When Pb2ZrHfO6 (space group I4mm) is calculated with SevenNet-l3i5 (machine-learned potential), the volume is 14.9 Å³/atom.

We ran revTPSS on InGa2AlO6 (space group R3) and found that its mean electron effective mass is 0.23 m_e.

When Ta2NbN3 (space group R32) (-0.8% biaxial strain parallel to (10-10)) is calculated with DFT (r2SCAN), the energy relative to the unstrained cell is 3.535 meV/atom and the mean in-plane stress, positive in tension is -6.686 GPa.

We ran DFT (PBE) on SiAs2O7 (space group P6_3/m) (remark: doubtful) and found that its lowest optical phonon at the zone centre (negative if imaginary) is -43.79 cm⁻¹.